DFT results

| Formula | Space group | Case | Theory | Remark | Substitution energy [eV] |
|---|---|---|---|---|---|
| alpha′-InAg<sub>3</sub> | - | substitutional Lu on the Ag site, 1 out of 24 | r2SCAN-L | doubtful: it includes the strain energy of another functional's geometry | -0.66 |
| Y4RuCu2Zn | R-3m | Cd substituting for Cu, 1 in 8 | PET-OMat-S (machine-learned potential) | - | -0.05 |
| AlAg<sub>3</sub>La | #107 | substitutional Ge on the Al site, 1 out of 5 | GGA-PBEsol | - | -0.40 |
| Al<sub>7</sub>Ni | #225 | substitutional Si on the Al site (next to 12 Al), 1 out of 28 | GGA-PBEsol | - | 0.05 |
| CuPN<sub>2</sub> | #122 | substitutional B on the P site, 1 out of 8 | GGA-PBEsol | - | 0.08 |
| NiVP | #189 | substitutional Cu on the Ni site, 1 out of 9 | LDA | doubtful: it includes the strain energy of another functional's geometry | 1.16 |
| Al<sub>3</sub>NiPtRu | #99 | substitutional Pb on the Pt site, 1 out of 4 | PET-OMat-S (machine-learned potential) | - | 4.49 |
| GaN | - | substitutional Re on the Ga site, 1 out of 18 | r2SCAN+rVV10 | - | 5.37 |
| MoNb<sub>2</sub>TaC<sub>2</sub> | #156 | substitutional N on the C site (next to 6 Nb), 1 out of 8 | PET-MAD-S 1.6 (machine-learned potential) | - | -1.04 |
| CaYSn2 | P4/mmm | As substituting for Sn, 1 in 16 | PET-OMat-S (machine-learned potential) | - | -0.39 |
| D03-ordered AlFe<sub>3</sub> | - | substitutional Mg on the Al site, 1 out of 8 | r²SCAN | doubtful | 1.56 |
| corundum-type Ti<sub>2</sub>O<sub>3</sub> | #167 | substitutional Cd on the Ti site, 1 out of 16 | r²SCAN | - | 4.08 |